Cs$_{3}$Ag$_{2}$Cl$_{3}$Br$_{2}$ in Fmmm, Cl-site Te (next to 6 Cs), on 1 of 9 sublattice sites / HSE06 / net spin moment of the cell 1 μB / largest spin moment on one atom 0.840 μB
TaMoS$_{2}$Te$_{2}$ in P3m1, S-site Se (site 2 of 4), on 1 of 12 sublattice sites / HSE06 / net spin moment of the cell 4.824 μB / largest spin moment on one atom 0.462 μB
cesium calcium iodide (CsCaI$_{3}$) in R-3c, neutral native I interstitial, 30-atom supercell / PBEsol / net spin moment of the cell 1 μB
CrPd$_{4}$Au$_{4}$ in I4/mmm, neutral B interstitial, 27-atom supercell / PBEsol (remark: not the ground state; doubtful) / net spin moment of the cell 10.98 μB
zircon-type yttrium orthovanadate, Y-site K, on 1 of 6 sublattice sites / r²SCAN (remark: doubtful) / net spin moment of the cell 0.446 μB / largest spin moment on one atom 0.105 μB
HfSnO$_{4}$ in Pmmm, Hf-site Bi (site 2 of 2), on 1 of 4 sublattice sites / r²SCAN (remark: doubtful) / net spin moment of the cell 0.500 μB / largest spin moment on one atom 0.087 μB
LaCrS$_{3}$ in Pnma, S-site Sb (next to 2 Cr), on 1 of 24 sublattice sites / WC (remark: doubtful: the moment doesn't fit the electron count, so bands are partly filled on this k-mesh) / net spin moment of the cell 24.75 μB / largest spin moment on one atom 3.078 μB
Rb2ZrCl4Br2 in C2/m, In substituting for Zr, 1 in 4 / HSE06 (remark: doubtful) / net spin moment of the cell 1 μB
CsNa$_{2}$CuO$_{2}$ in I4/mmm, neutral missing Cs atom, 30-atom supercell / r²SCAN / net spin moment of the cell 1 μB / largest spin moment on one atom 0.103 μB
CsRbS2 in Imm2, neutral Rb vacancy, 32-atom cell / r2SCAN+rVV10 (remark: doubtful: the moment doesn't fit the electron count, so bands are partly filled on this k-mesh) / net spin moment of the cell 0.822 μB / largest spin moment on one atom 0.068 μB
RbGaBiH in P3m1, neutral missing Bi atom, 36-atom supercell / PBEsol (remark: doubtful) / net spin moment of the cell 0.492 μB / largest spin moment on one atom 0.009 μB
H$_{6}$Cu$_{3}$ZnO$_{6}$Cl$_{2}$ in P-3m1, Cu-site Fe, on 1 of 6 sublattice sites / r²SCAN / net spin moment of the cell 9 μB / largest spin moment on one atom 3.720 μB
HgZn$_{3}$S$_{3}$Te in P3m1, S-site P (next to 3 Hg and 1 Zn), on 1 of 12 sublattice sites / PBEsol (remark: doubtful: the moment doesn't fit the electron count, so bands are partly filled on this k-mesh) / net spin moment of the cell 0.538 μB / largest spin moment on one atom 0.053 μB
zinc molybdate (ZnMoO$_{4}$) in P2/c, Zn-site Rh, on 1 of 4 sublattice sites / PBEsol (remark: doubtful: the moment doesn't fit the electron count, so bands are partly filled on this k-mesh) / net spin moment of the cell 0.672 μB / largest spin moment on one atom 0.172 μB
HfNb$_{2}$Cr$_{2}$N$_{5}$ in R3m, Cr-site Mo (site 1 of 2), on 1 of 8 sublattice sites / HSE06 (remark: doubtful: the cells may differ in a second way, such as a distortion that only some of them made, so their differences needn't come from the stated change) / net spin moment of the cell 16.06 μB
CaAl2O4 in P21/m, Hg substituting for Al (site 2 of 2), 1 in 16 / TASK / net spin moment of the cell 1 μB / largest spin moment on one atom 0.240 μB
tantalum pentoxide (Ta$_{2}$O$_{5}$) in Pmmn, Ta-site Ce, x_Ce = 25% / PBEsol (remark: doubtful: the moment doesn't fit the electron count, so bands are partly filled on this k-mesh) / net spin moment of the cell 0.810 μB / largest spin moment on one atom 0.213 μB
rock-salt SnTe in Fm-3m, W substituting for Sn, 1 in 16 / PBEsol (remark: doubtful: the moment doesn't fit the electron count, so bands are partly filled on this k-mesh) / net spin moment of the cell 2.518 μB / largest spin moment on one atom 1.741 μB
Co$_{5}$Ni$_{4}$ in I4/mmm, Co-site Au (next to 8 Co and 4 Ni), on 1 of 15 sublattice sites / BEEF-vdW (remark: doubtful) / net spin moment of the cell 29.9 μB
YCuO3 in Pbcm, N substituting for O (next to 2 Cu), 1 in 24 / r2SCAN+D3(BJ)-ATM / net spin moment of the cell 1 μB / largest spin moment on one atom 0.680 μB
vanadium pentoxide (V$_{2}$O$_{5}$) in Fdd2, O-site N (site 1 of 3), x_N = 10% / r2SCAN+rVV10 / net spin moment of the cell 1 μB / largest spin moment on one atom 0.632 μB
Y$_{7}$CoI$_{12}$ in R-3, neutral missing I atom (site 1 of 2), 40-atom supercell / PBEsol (remark: doubtful) / net spin moment of the cell 0.020 μB / largest spin moment on one atom 0.107 μB
Sr$_{2}$CaPbTe$_{4}$ in P2/m, neutral missing Pb atom, 32-atom supercell / PBEsol (remark: doubtful: the moment doesn't fit the electron count, so bands are partly filled on this k-mesh) / net spin moment of the cell 1 μB / largest spin moment on one atom 0.053 μB
Mg$_{2}$Sn$_{3}$ZnO$_{6}$ in Pm, neutral missing Mg atom (site 1 of 2), 24-atom supercell / optPBE-vdW (remark: doubtful) / net spin moment of the cell 0.369 μB / largest spin moment on one atom 0.031 μB